When Br3F (space group Cmc2_1) is calculated with r2SCAN+D3(BJ), the orientationally averaged effective hole mass (harmonic average) is 2.306 m0.
When Cl (space group Pbca) (2 GPa) is calculated with rVV10 (remark: doubtful: it relaxed to a cell whose proportions differ from the given one's by over 8%), the orientationally averaged effective hole mass (harmonic average) is 1.702 m0.
When Sr3Bi2Se6 (space group R-3m) is calculated with rev-vdW-DF2, the orientationally averaged effective hole mass (harmonic average) is 0.562 m0.
When HgGa4As4Se (space group R3m) is calculated with SCAN (remark: doubtful: the gap is so narrow that the bands may be inverted), the orientationally averaged effective hole mass (harmonic average) is 0.058 m0.
We ran rev-vdW-DF2 on GaS (space group R-3m) ((10-10) in-plane biaxial strain of -1%) and found that its orientationally averaged effective hole mass (harmonic average) is 0.357 m0, its energy difference ΔE with respect to the unstrained lattice is 1.351 meV atom⁻¹ and its direction-averaged in-plane stress σ_ip (positive for tension) is -0.807 GPa.
When CsIBr6 (space group P-1) is calculated with PBEsol (remark: doubtful), the orientationally averaged effective hole mass (harmonic average) is 1.249 m0.
We ran PBEsol on rocksalt KF (remark: doubtful) and found that its orientationally averaged effective hole mass (harmonic average) is 2.679 m0.
When LiSeAsS (space group Cm) (+1% biaxial strain in the (100) plane, other dimensions held) is calculated with r2SCAN, the orientationally averaged effective hole mass (harmonic average) is 0.352 m0 and the median ħω of optical transitions is 1.381 eV.
When ScPb2TaO6 (space group P4/mmm) (16 GPa) is calculated with r2SCAN (remark: doubtful), the orientationally averaged effective hole mass (harmonic average) is 0.470 m0.
When ZrMo2O8 (space group C2/m) (ε = +1.6% along [001], all other strain components zero) is calculated with rev-vdW-DF2, the orientationally averaged effective hole mass (harmonic average) is 2.447 m0, the energy difference ΔE with respect to the unstrained lattice is -0.131 meV atom⁻¹ and the axial stress under uniaxial loading (tensile positive) is 0.217 GPa.
We ran SOGGA on CdBH5 (space group C2/c) (-1.5% biaxial strain in the (001) plane, other dimensions held) and found that its orientationally averaged effective hole mass (harmonic average) is 0.777 m0, its energy difference ΔE with respect to the unstrained lattice is 0.867 meV atom⁻¹ and its direction-averaged in-plane stress σ_ip (positive for tension) is -0.693 GPa.
We ran r2SCAN+D3(BJ) on C16H4Cl4N4 (space group P-1) (+1% (010) biaxial strain, out-of-plane dimension fixed) (remark: doubtful) and found that its orientationally averaged effective hole mass (harmonic average) is 1.356 m0.
We ran r2SCAN on RbBrF2 (space group R-3m) and found that its orientationally averaged effective hole mass (harmonic average) is 2.845 m0, its elastic constant C11 is 23.83 GPa, its elastic constant C12 is 13.84 GPa, its elastic constant C13 is 14.30 GPa and its elastic constant C33 is 20.14 GPa.
We ran TPSS on ZrMo2Se8 (space group P-3m1) (remark: doubtful: the gap is so narrow that the bands may be inverted) and found that its orientationally averaged effective hole mass (harmonic average) is 0.486 m0.
When Ga2Te5 (space group I4/m) (ε = +3% along [100], all other strain components zero) is calculated with r2SCAN (remark: doubtful), the orientationally averaged effective hole mass (harmonic average) is 0.427 m0.
We ran r2SCAN+D3(BJ) on β-Mg2V2O7 ((001) in-plane biaxial strain of -1.5%) (remark: doubtful) and found that its orientationally averaged effective hole mass (harmonic average) is 3.289 m0.
We ran rVV10 on C6H3I3 (space group P2_12_12_1) (3 GPa) and found that its orientationally averaged effective hole mass (harmonic average) is 1.121 m0.
We ran r2SCAN on wurtzite ZnSe and found that its orientationally averaged effective hole mass (harmonic average) is 0.342 m0. As measured, ZnSe (phase not stated) has a hole mass of 0.6 m_e (300 K, zincblende and wurtzite not distinguished).
We ran mBJ on BaCaZr2O6 (space group Amm2) (in the unit cell of BaCaTi2O6) and found that its orientationally averaged effective hole mass (harmonic average) is 1.504 m0.
We ran r2SCAN+rVV10 on C5H5NO3S (space group P2_1/c) (4 GPa) (remark: doubtful) and found that its orientationally averaged effective hole mass (harmonic average) is 5.494 m0.
We ran r2SCAN on Li3ClI2 (space group Imm2) and found that its orientationally averaged effective hole mass (harmonic average) is 1.104 m0.
When RbK4CuSb2 (space group R-3m) is calculated with PBEsol+D3, the orientationally averaged effective hole mass (harmonic average) is 0.826 m0, the elastic constant C11 is 36.41 GPa, the elastic constant C12 is 14.86 GPa, the elastic constant C13 is 5.16 GPa and the elastic constant C33 is 44.32 GPa.
When Ba2LaTaO6 (space group R-3) (6 GPa) is calculated with r2SCAN, the orientationally averaged effective hole mass (harmonic average) is 1.494 m0.
We ran r2SCAN on GeIn2Te4 (space group I-4) and found that its orientationally averaged effective hole mass (harmonic average) is 0.600 m0.